DFT results

compound & symmetry & theory & result \\
\hline
tetragonal AuCuGa$_4$ & P4/mmm & DFT (PBEsol) & lowest zone-center optical phonon frequency (negative if imaginary) 70.50 cm^-1; phonon-limited in-plane resistivity ρ$_{ab}$ at 300 K 9.433 micro-ohm cm; ρ$_{ph}$(300 K) along c 11.82 micro-ohm cm; EPC constant λ 0.485; mean free path l$_e$ of conduction electrons at 300 K 11.23 nm \\
orthorhombic SnCSi$_6$ & Pmm2 & RPA@r²SCAN & formation energy referenced to the Pmmn phases of SnSi$_3$ and CSi$_3$ 142.6 meV per atom \\